## CrRh3 (I4/mmm), (100) surface, 3.7 Å film
PBEsol+DMFT results
largest lasting moment of a d shell in the paramagnet: 1.278 μB
largest instantaneous moment of a d shell: 2.428 μB
mass enhancement of the quasiparticles: 1.641

## PtNiCu2 (I4/mmm)
PBEsol+DMFT results
largest lasting moment of a d shell in the paramagnet: 0.393 μB
largest instantaneous moment of a d shell: 1.018 μB

## CoC6N6H8O2 (No. 12), neutral N monovacancy (next to 1 C), 46-atom cell
PBEsol+DMFT results
largest lasting moment of a d shell in the paramagnet: 2.810 μB
largest instantaneous moment of a d shell: 2.853 μB

## Hf2Mn3Ge (No. 194), (10-10) surface, 4.3 Å film
PBEsol+DMFT results
largest lasting moment of a d shell in the paramagnet: 3.244 μB
largest instantaneous moment of a d shell: 3.441 μB

## ZrIrCo4 (F-43m), Zn substituting for Co, 1 in 16
PBEsol+DMFT results
largest lasting moment of a d shell in the paramagnet: 0.654 μB
largest instantaneous moment of a d shell: 1.556 μB

## FeCo2Pt5Ni2 (No. 10), (110) surface, 4.6 Å film
PBEsol+DMFT results
largest lasting moment of a d shell in the paramagnet: 2.904 μB
largest instantaneous moment of a d shell: 3.041 μB

## Hf4TiN5 (I4/m), (110) surface, 5.0 Å film
PBEsol+DMFT results
largest lasting moment of a d shell in the paramagnet: 0.113 μB
largest instantaneous moment of a d shell: 1.439 μB
mass enhancement of the quasiparticles: 1.045

## Fe4Pt2Pd2Ni (No. 12)
PBEsol+DMFT results
largest lasting moment of a d shell in the paramagnet: 2.692 μB
largest instantaneous moment of a d shell: 2.876 μB

## MoCo4Pt (No. 216), Fe on the Mo site, 1 in 4
PBEsol+DMFT results
largest lasting moment of a d shell in the paramagnet: 2.469 μB
largest instantaneous moment of a d shell: 2.763 μB

## K2NaMnCl6 (No. 87), neutral Cl self-interstitial, 30-atom cell
PBEsol+DMFT results
largest lasting moment of a d shell in the paramagnet: 4.057 μB
largest instantaneous moment of a d shell: 4.146 μB

## CaNbIr2Al (No. 22)
PBEsol+DMFT results
largest lasting moment of a d shell in the paramagnet: 0.139 μB
largest instantaneous moment of a d shell: 1.723 μB
mass enhancement of the quasiparticles: 1.046

## Hf2VZn (P4/mmm)
PBEsol+DMFT results
largest lasting moment of a d shell in the paramagnet: 1.407 μB
largest instantaneous moment of a d shell: 2.274 μB

## Hf3Zr2MnGaSb2 (No. 38)
PBEsol+DMFT results
largest lasting moment of a d shell in the paramagnet: 3.571 μB
largest instantaneous moment of a d shell: 3.707 μB

## Mn3Sn (P63/mmc), Be substituting for Sn, 1 in 6
PBEsol+DMFT results
largest lasting moment of a d shell in the paramagnet: 2.031 μB
largest instantaneous moment of a d shell: 2.685 μB

## CoPtCu (No. 107), (100) surface, 10.6 Å film
PBEsol+DMFT results
largest lasting moment of a d shell in the paramagnet: 1.735 μB
largest instantaneous moment of a d shell: 1.920 μB
mass enhancement of the quasiparticles: 3.349

## double perovskite Ca2FeSbO6, neutral Fe monovacancy, 40-atom cell
PBEsol+DMFT results
remark: not the ground state
largest lasting moment of a d shell in the paramagnet: 4.640 μB
largest instantaneous moment of a d shell: 4.673 μB

## ScTi2Co3 (No. 123)
PBEsol+DMFT results
largest lasting moment of a d shell in the paramagnet: 0.407 μB
largest instantaneous moment of a d shell: 1.620 μB

## MnFeGa (I4mm), Ni substituting for Fe, 11.1% Ni
PBEsol+DMFT results
largest lasting moment of a d shell in the paramagnet: 1.045 μB
largest instantaneous moment of a d shell: 2.294 μB

## Fe5Ir (No. 123), (101) surface, 10.7 Å film
PBEsol+DMFT results
largest lasting moment of a d shell in the paramagnet: 2.751 μB
largest instantaneous moment of a d shell: 2.906 μB

## Mg2Cr3GaS8 (R-3m), neutral Mg vacancy, 28-atom cell
PBEsol+DMFT results
remark: not the ground state
largest lasting moment of a d shell in the paramagnet: 3.127 μB
largest instantaneous moment of a d shell: 3.340 μB

## ScFe2Pt9 (No. 123), neutral Pt monovacancy (site 3 of 4), 24-atom cell
PBEsol+DMFT results
remark: not the ground state
largest lasting moment of a d shell in the paramagnet: 2.936 μB
largest instantaneous moment of a d shell: 3.066 μB

## MoMn2B4 (Immm), neutral B vacancy (3-fold site), 35-atom cell
PBEsol+DMFT results
largest lasting moment of a d shell in the paramagnet: 1.669 μB
largest instantaneous moment of a d shell: 2.456 μB

## BaFe2Se4 (No. 87)
PBEsol+DMFT results
remark: not the ground state
largest lasting moment of a d shell in the paramagnet: 1.187 μB
largest instantaneous moment of a d shell: 2.129 μB
mass enhancement of the quasiparticles: 2.485

## CuPtF6 (No. 2)
PBEsol+DMFT results
largest lasting moment of a d shell in the paramagnet: 0.960 μB
largest instantaneous moment of a d shell: 0.990 μB

## YFeGe (No. 139), Pb on the Ge site, 1 in 10
PBEsol+DMFT results
largest lasting moment of a d shell in the paramagnet: 0.489 μB
largest instantaneous moment of a d shell: 1.822 μB

## tavorite-type LiFeSO4F, neutral S monovacancy, 32-atom cell
PBEsol+DMFT results
largest lasting moment of a d shell in the paramagnet: 4.786 μB
largest instantaneous moment of a d shell: 4.806 μB

## Pd5HgSe (No. 123)
PBEsol+DMFT results
largest lasting moment of a d shell in the paramagnet: 0.023 μB
largest instantaneous moment of a d shell: 0.680 μB
mass enhancement of the quasiparticles: 1.055

## RhNiP (P-62m)
PBEsol+DMFT results
largest lasting moment of a d shell in the paramagnet: 0.036 μB
largest instantaneous moment of a d shell: 1.182 μB
mass enhancement of the quasiparticles: 1.149

## MnFeCo2Ni4 (No. 99), Zn on the Ni site (next to 4 Co, 4 Fe and 4 Ni), 1 in 16
PBEsol+DMFT results
largest lasting moment of a d shell in the paramagnet: 3.421 μB
largest instantaneous moment of a d shell: 3.609 μB

## D019 Mn3Ga (No. 194)
PBEsol+DMFT results
remark: not the ground state
largest lasting moment of a d shell in the paramagnet: 3.275 μB
largest instantaneous moment of a d shell: 3.502 μB

## Zr5Fe4Co (No. 123)
PBEsol+DMFT results
largest lasting moment of a d shell in the paramagnet: 0.512 μB
largest instantaneous moment of a d shell: 1.768 μB
mass enhancement of the quasiparticles: 1.696

## LiBa5Nb4O15 (No. 166), neutral O monovacancy (site 2 of 3), 25-atom cell
PBEsol+DMFT results
largest lasting moment of a d shell in the paramagnet: 0.268 μB
largest instantaneous moment of a d shell: 1.466 μB